DFT results

Crystal & System & Theory & Remark & VBM depth below vacuum [eV] \\
\hline
In$_2$TeSe & sheet & HSE06@PBE & doubtful & 6.1 \\
In$_6$TeS$_2$Se$_3$ & sheet, both in-plane lattice constants changed by +1.2% & HSE06@PBE & doubtful & 6.3 \\
ScSbSeTe$_2$ & sheet & DFT (LDA) & doubtful & 5.1 \\
WCrO6 & sheet, on the lattice of WMoO6 & DFT-PBEsol & doubtful & 7.7 \\
Zr2S3Se & sheet & DFT-PBEsol & - & 6.6 \\
W2Mo2S5Se3 & sheet, +3.6% uniaxial strain in its plane, at right angles to a shortest lattice vector & optB88-vdW & doubtful & 5.3 \\
MoS$_2$ & sheet, at the lattice parameters of MoSe$_2$ & DFT-PBE & - & 5.7 \\
Ga$_2$SeS & sheet & revPBE & doubtful & 6.2 \\